crystal  symmetry  functional  formation energy [eV/atom]
BaMg2Cu2  C2/m  r²SCAN  -0.05
Ca3NiAg  P21/m  r²SCAN  -0.16